First-principles data

Li₄AuCl₃ (Pm3̄m, #221) by PET-MAD-S 1.6 (machine-learned potential) → longitudinal speed of sound in a polycrystal 3.888 km/s, transverse speed of sound in a polycrystal 2.251 km/s, elastic Debye temperature 284.9 K
Sr₄SeTe₂S (Cmmm, #65) by DFT-PBEsol → longitudinal speed of sound in a polycrystal 4.041 km/s, transverse speed of sound in a polycrystal 2.363 km/s, elastic Debye temperature 244.6 K
LaAuSn (F4̄3m, #216) by PET-OMAD-S (machine-learned potential) → longitudinal speed of sound in a polycrystal 3.332 km/s, transverse speed of sound in a polycrystal 1.517 km/s, elastic Debye temperature 169.0 K
Mg₃GaN (Pm3̄m, #221) by SevenNet-l3i5 (machine-learned potential) → longitudinal speed of sound in a polycrystal 6.710 km/s, transverse speed of sound in a polycrystal 3.711 km/s, elastic Debye temperature 492.1 K
TaRhCu₄ (F4̄3m, #216) by PET-OMat-S (machine-learned potential) → longitudinal speed of sound in a polycrystal 4.966 km/s, transverse speed of sound in a polycrystal 2.556 km/s, elastic Debye temperature 363.2 K
BaSrCaS₃ (C2/m, #12) by HISS → longitudinal speed of sound in a polycrystal 5.162 km/s, transverse speed of sound in a polycrystal 3.011 km/s, elastic Debye temperature 328.8 K
TaNiCo₄ (F4̄3m, #216) by EAM (force field) → longitudinal speed of sound in a polycrystal 4.963 km/s, transverse speed of sound in a polycrystal 2.463 km/s, elastic Debye temperature 357.2 K
LiPd₂Cu₉ (P3̄m1, #164) by DFT (r2SCAN) → longitudinal speed of sound in a polycrystal 4.848 km/s, transverse speed of sound in a polycrystal 2.354 km/s, elastic Debye temperature 342.4 K